First-principles data

r2SCAN+rVV10 gives NH3 adsorbed on a full inhibitor layer of bis(dimethylamino)dimethylsilane (bound by SiMe2(NMe2)2 + H* → SiC4H12N* + C2H7N; 2.1 per nm²) on amorphous SiO2 with 4.1 OH per nm² (1.45 nm² cell) (remark: this method missed its lab check on layers' densities and losses; one patch of a glass that a learned potential made; the slab has a lower form) a molecular E_ads, negative for exothermic adsorption of -0.40 eV.